[DFT-LDA] InAlPAs in Pm, Pb substituting for In (site 2 of 3), 1 in 6 (remark: doubtful: it includes the strain energy of another functional's geometry): substitution energy E_sub = 1.54 eV
[SevenNet-l3i5 (machine-learned potential)] GeSi2N4 in P21/m, C substituting for N (site 3 of 4), 1 in 16: substitution energy E_sub = 3.08 eV
[DFT (PBEsol)] GeSi9 in #82, antimony-on-silicon substitution (SbSi) (site 1 of 3), substituted fraction x = 1/27: substitution energy E_sub = 0.93 eV
[DFT (PBEsol)] ClHNa2 in #12, selenium-on-chlorine substitution (SeCl), biaxially strained by +0.5% in the (10-10) plane ({211} in cubic notation), substituted fraction 1/9 (remark: doubtful: it includes the strain energy of another functional's geometry): substitution energy E_sub = 3.52 eV